DFT results

When Ag2ZnSnS4 (I-42m) is calculated with r²SCAN, the enthalpy of formation is -0.5 eV per atom.